formula & space group & case & theory & remark & result \\
\hline
Li2MgRuO4 & P2/m & neutral Li interstitial, 32-atom cell, from the pure elements & HSE06 hybrid DFT & doubtful: it includes the strain energy of another functional's geometry & formation energy -0.56 eV \\
orthorhombic CuSrO₂ & - & Re atom occupying a Cu lattice site, 1-in-8 replacement & HSE06 hybrid DFT & - & density of states within about 0.4 eV of the Fermi level 0.043 states/eV per atom; spin polarisation near the Fermi level 2.09 %; net spin moment of the cell 0.392 μB; largest spin moment on one atom 0.679 μB \\
CuYO₃ & Pnma & Ba atom occupying an Y lattice site, 1-in-8 replacement & DFT (PBEsol) & - & substitution energy 4.71 eV \\
RuScK₂O₆ & Fm-3m & neutral vacancy on the O sublattice, 40-atom host supercell & r2SCAN+rVV10 & - & density of states within about 0.4 eV of the Fermi level 0.465 states/eV per atom \\
Ta4W5Mo & P4/mmm & (110) surface, 6.8 Å film & r2SCAN meta-GGA & - & surface energy 3.28 J/m2 \\
ZrSr₂GeO₆ & Fm-3m & Sn atom occupying a Ge lattice site, 1-in-4 replacement & vdW-DF2 & - & substitution energy 0.46 eV \\
GeTe & P2₁2₁2₁ & atomically thin sheet, 1-layer-thick film & HSE06 hybrid DFT & - & calculated smallest direct gap 1.965 eV \\
Fe3C-type Pt₃Si & - & (001) surface plane, 8.3 Å thin film & r2SCAN meta-GGA & - & work function 5.08 eV \\
Pd₃La₂MgAs₄ & P-4m2 & neutral vacancy on the La sublattice, relative to the pure elements, supercell of 40 atoms & r2SCAN-L & doubtful: it includes the strain energy of another functional's geometry & formation energy 3.60 eV \\
Al₃RhSc₃Si₂ & P-62m & (10-10) surface plane, 11.4 Å thin film & r2SCAN meta-GGA & - & mean distance to the nearest neighbour 2.613 Å; distance between the film's outermost nuclei 10.20 Å; shortest distance between two atoms 2.535 Å \\
RuCoNi2 & R-3m & (10-10) surface, 5.1 Å film & r2SCAN meta-GGA & doubtful: it includes the strain energy of another functional's geometry & surface energy 2.48 J/m2 \\
CuSrGe & I4₁md & (110) surface plane, 6.1 Å thin film & SevenNet-0 (machine-learned potential) & - & surface energy 0.68 J/m2 \\